formula & symmetry & case & method & average O 1s core-electron binding energy (CEBE) in the core-hole approach [eV] & range of O 1s core-level binding energies across sites [eV] \\
\hline
CsFeMoO$_{5}$ & Pnma & element: O & r2SCAN, with a core hole & 529.02 & 0.99 \\
Bi$_{2}$O$_{3}$ & P-3m1 & element: O & r2SCAN, with a core hole & 528.30 & 1.00 \\